the aqueous conversion of [In(OH)3(H2O)3] (octahedral, singlet) to [In(OH)3(H2O)] (tetrahedral, singlet), balanced by liquid water by r²SCAN-D4/SMD//B3LYP-D4 with no outer waters (remark: not checked against measurements) → standard ΔG at 25 °C 10.4 kJ mol⁻¹